## C dangling bond (backed by three Si, a C adatom over a second-layer C) near the interface of SiO2 on the polar faces of 4H-SiC (model 2), 0.5 Å into the amorphous SiO2 from interface 1, the Si face, (0001), of 4H-SiC against SiO2, total charge 0, reaction: C• + H2 → C-H + H
RPBE results
remark: one path at one site in one model; the released atom ends up bonded, not free; the same calculation in HSE06 missed its lab check
initial-state energy relative to the isolated neutral dangling bond and gas-phase H2: 0.78 eV
E_TS − E(DB⁰) − E(H2, gas): 0.93 eV
energy change from the isolated neutral dangling bond and gaseous H2 to the final state: -1.63 eV